calcium zinc nitride (CaZn2N2) (P-3m1) was studied in DFT (r2SCAN), where its maximum phonon frequency equals 573 cm⁻¹, its highest LO phonon frequency at Γ equals 573 cm⁻¹, its average phonon frequency equals 290 cm⁻¹, its Debye temperature from the mean lattice vibrational frequency equals 556 K, its width of the widest forbidden frequency range between phonon bands equals 0 cm⁻¹ and its zero-point energy equals 53.9 meV/atom. Within DFT (r2SCAN), alpha-CuI2O6 (at a temperature of 300 K) is found to have a κL along a in a single 100 nm grain of 1.5 W m⁻¹ K⁻¹, a phonon thermal conductivity in the b direction inside one 100 nm grain of 1.0 W m⁻¹ K⁻¹ and a lattice thermal conductivity κL of an individual 100 nm crystallite along the c axis of 1.4 W m⁻¹ K⁻¹.